La2Sn2O7 pyrochlore was studied in r²SCAN+rVV10, where its net moment equals 0.00 μB per atom.
Within r²SCAN+rVV10, Sc2CS (space group P6_3/mmc, hexagonal) is found to have a net moment of 0.00 μB per atom.